{"compound": "Zr2Al2O7 glass", "system": "reaction Zr-O + HCl → Zr-Cl + H-O of one molecule with one Zr-O bond, at one 2.17 Å bond picked for a low transition state and for a low product, with the attacked Zr bonded to 7 O, and the leaving O to 1 Al and 2 Zr at angles of 99° and 138° to the bond, in the product", "method": "r²SCAN+rVV10", "remark": "a learned potential made the glass; other bonds change too; the molecule falls apart with no barrier; the attacked bond doesn't fully break", "q_Bader(attacked Zr) [e]": 2.66, "leaving O Bader charge [e]": -1.39, "net Bader charge on the reacting molecule's Cl [e]": -0.80, "atoms-in-molecules (AIM) net charge of the transferred hydrogen [e]": 0.60}